Calculated properties

| crystal | space group | case | method | remark | result | experiment |
|---|---|---|---|---|---|---|
| PtCoO2 | R-3m | (11-20) surface, 4.2 Å film | PBEsol | - | D(E) averaged from about 0.2 eV below to about 0.2 eV above E$_{F}$ 0.903 states/eV per atom | - |
| InScO3 | P63/mmc | - | PBE+rVV10L | - | theoretical widest gap in the density of states around E$_{F}$ 2.189 eV; theoretical HOMO-LUMO energy gap ΔE$_{HL}$ 2.189 eV | - |
| Na$_{2}$Li$_{2}$AgCl$_{3}$Br$_{2}$ | #44 | - | PBEsol | - | maximum zone-centre phonon frequency ω$_{max}$ of the modelled cell 300.9 cm⁻¹ | - |
| rutile TiO2 | P42/mnm | (100) surface, 11.6 Å film | WC | - | electron affinity χ 5.7 eV | TiO2 (rutile, P42/mnm): electron affinity 3.9 eV (approximate) |
| RuPt$_{2}$NiAl$_{4}$ | #47 | - | PBE | - | D(E) averaged from about 0.4 eV below to about 0.4 eV above E$_{F}$ 0.371 states/eV per atom | - |
| Ge2NBr | Pmn21 | sheet, 1 layer | HSE06@PBE | - | theoretical E$_{g}$ 1.4 eV | - |
| B4 magnesium selenide | - | (10$\bar{1}$0) face, 7.3-Å-thick slab | r2SCAN+D3(BJ) | doubtful: it includes the strain energy of another functional's geometry | surface energy 0.6 J/m^2 | - |
| WNbS$_{2}$Se$_{2}$ | #156 | - | optB88-vdW | doubtful | D(E) averaged from about 0.4 eV below to about 0.4 eV above E$_{F}$ 0.392 states/eV per atom | - |
| CoMnCTe | #31 | (100) face, 8.8-Å-thick slab | PBEsol | - | work function φ 4.6 eV | - |
| C40 niobium disilicide | - | (0001) face, 17.5-Å-thick slab | PET-OMAD-S (machine-learned potential) | - | surface energy 2.1 J/m^2 | - |
| ordered In$_{0.5}$Al$_{0.5}$N | #8 | (010) face, 6.6-Å-thick slab | HSE06@PBE | - | electron affinity χ 3.9 eV | - |
| dinickel boride | #140 | carbon atom occupying a boron lattice site, site fraction 1/8 | PBEsol | - | D(E) averaged from about 0.4 eV below to about 0.4 eV above E$_{F}$ 0.647 states/eV per atom | - |